Within r2SCAN+rVV10, Bi4Te5S (R-3m) is found to have an E<sub>form</sub> of -0.30 eV atom⁻¹.